compound & space group & functional & result \\
\hline
rhombohedral Li3 N4 O12 Tl1 & R32 & r2SCAN shifted to the HSE06 gap & long-wavelength refractive index 1.76; electronic dielectric constant 3.10; refractive index at a wavelength of 589 nm 1.80; long-wavelength birefringence 0.332; birefringence Δn at 589 nm 0.368; Abbe number V$_d$ 23 \\
RbTl2UBr6 & R3 & r2SCAN+U shifted to the HSE06 gap & long-wavelength refractive index 1.83; electronic dielectric constant 3.36; refractive index at a wavelength of 589 nm 1.90; long-wavelength birefringence 0.019; birefringence Δn at 589 nm 0.021; Abbe number V$_d$ 16 \\
Eu2PdH4 & Pnma & r2SCAN shifted to the HSE06 gap & long-wavelength refractive index 2.77; electronic dielectric constant 7.65; refractive index at a wavelength of 589 nm 3.74; long-wavelength birefringence 0.038; birefringence Δn at 589 nm 0.244; direct absorption onset at α = 1 μm⁻¹ 1.92 eV \\
rhombohedral La2 Ni1 O6 Zn1 & R-3 & r2SCAN+U shifted to the HSE06 gap & long-wavelength refractive index 2.65; electronic dielectric constant 7.03; refractive index at a wavelength of 589 nm 3.02; long-wavelength birefringence 0.040; birefringence Δn at 589 nm 0.048; direct absorption onset at α = 1 μm⁻¹ 2.68 eV \\
rhombohedral P1 S1 Y1 Zn1 & R-3m & r2SCAN+rVV10 shifted to the HSE06 gap & long-wavelength refractive index 2.84; electronic dielectric constant 8.09; refractive index at a wavelength of 589 nm 3.15; long-wavelength birefringence 0.153; birefringence Δn at 589 nm 0.221; direct absorption onset at α = 1 μm⁻¹ 2.68 eV \\
monoclinic Li1 O8 Sc1 W2 & C2/c & r2SCAN shifted to the HSE06 gap & long-wavelength refractive index 2.14; electronic dielectric constant 4.60; refractive index at a wavelength of 589 nm 2.20; long-wavelength birefringence 0.117; birefringence Δn at 589 nm 0.128; Abbe number V$_d$ 28 \\
monoclinic F1 O4 Pa1 Si1 & C2/m & r2SCAN shifted to the HSE06 gap & long-wavelength refractive index 1.81; electronic dielectric constant 3.28; refractive index at a wavelength of 589 nm 1.85; long-wavelength birefringence 0.015; birefringence Δn at 589 nm 0.018; Abbe number V$_d$ 32 \\
orthorhombic Ag1 Ba1 Pu1 S3 & Cmcm & r2SCAN+rVV10 shifted to the HSE06 gap & long-wavelength refractive index 2.49; electronic dielectric constant 6.19; refractive index at a wavelength of 589 nm 2.86; long-wavelength birefringence 0.153; birefringence Δn at 589 nm 0.588; direct absorption onset at α = 1 μm⁻¹ 1.89 eV \\